monoclinic Ba₂PbZr₃O₉ (barium lead zirconium oxide) in C2, +3.6% (100) biaxial strain, out-of-plane dimension fixed | PET-OMat-S+D3(BJ) (machine-learned potential) | strain energy Es: 34.18 meV per atom | mean in-plane normal stress in the tension-positive convention: 9.063 GPa
trigonal Sn₃Si₅C₆Ge₂ in P3m1, +1.6% equibiaxial strain in (0001) | rev-vdW-DF2 | density of states within about 0.4 eV of the Fermi energy: 0.129 states/eV per atom | strain energy Es: 6.092 meV per atom | mean in-plane normal stress in the tension-positive convention: 4.040 GPa
orthorhombic Mo₃Ir₄Co intermetallic in Cmm2 | MACE-MPA-0 (machine-learned potential) (remark: without LO-TO splitting) | highest phonon wavenumber at q = 0 (without LO–TO splitting): 171 cm^-1
orthorhombic LaIrGe₂ (lanthanum iridium germanide) in Cmcm | LDA (remark: doubtful: it includes the strain energy of another functional's geometry) | formation energy from the elements: -0.84 eV atom⁻¹
triclinic NiPtAg₁₂ intermetallic in P1̄ | HSE06 | mean atomic volume: 16.9 Å³ per atom
rhombohedral Sc₃Fe₂Ru₆Ni intermetallic in R3̄m | PBEsol (remark: doubtful) | density of states within about 0.4 eV of the Fermi energy: 1.125 states/eV per atom
tetragonal Co₂Ag₂Ni intermetallic in I4mm | PET-OMat-S (machine-learned potential) | stiffness matrix element C44: 58.88 GPa | Poisson's ratio (Voigt–Reuss–Hill average): 0.347 | longitudinal wave velocity of the polycrystalline aggregate: 4.463 km/s | speed of sound (shear waves, polycrystal): 2.162 km/s | Debye temperature from elastic wave velocities: 303.1 K
orthorhombic CH₄N₂Se in Pnma | HSE06+D3 | volumetric mass density: 2.095 g cm⁻³ | avg. NN distance rNN: 1.160 Å | unit-cell parameter a: 7.743 Å | b lattice parameter: 8.827 Å | lattice parameter c: 5.706 Å | Se-site bond distance averaged over the first neighbor shell: 1.869 Å
rhombohedral RbTmO₂ (rubidium thulium oxide) in R3̄m | HSE06 | magnetization M: 0.50 μB per atom
CoNiAs in F-43m | MS-B86bl | computed band gap Eg: 0.00 eV
monoclinic ordered Sn₀.₂₅Si₀.₇₅O₂ in C2, +4.5% equibiaxial strain in (001) | r2SCAN | me*: 0.78 m_0
tetragonal Zr₄TaGe₃ (zirconium tantalum germanide) in I4/mcm | PET-OMat-S (machine-learned potential) | stiffness matrix element C44: 25.05 GPa | Poisson's ratio (Voigt–Reuss–Hill average): 0.333 | longitudinal wave velocity of the polycrystalline aggregate: 4.867 km/s | speed of sound (shear waves, polycrystal): 2.438 km/s | Debye temperature from elastic wave velocities: 304.8 K